DFT results

Within hybrid DFT (HSE06), CoNiGeSi (Pmc21) (at the lattice parameters of PdNiGeSi) is found to have a density of states within about 0.2 eV of the Fermi level of 0.261 states/eV per atom.
YRhC2 (Amm2) ([010] axis strained uniaxially by -2%) was studied in hybrid DFT (HSE06), where its density of states within about 0.2 eV of the Fermi level equals 0.119 states/eV per atom, its energy relative to the unstrained cell equals 3.617 meV/atom and its uniaxial stress, positive in tension equals -4.448 GPa.